formula & symmetry & functional & remark & result \\
\hline
YPt$_{3}$P & #107 & PBEsol & - & electronic DOS in a window of about ±0.4 eV centered on the Fermi energy 0.396 states/eV per atom \\
Ga2S5 & I4/m & r²SCAN & doubtful & CBM effective mass 0.67 m_0 \\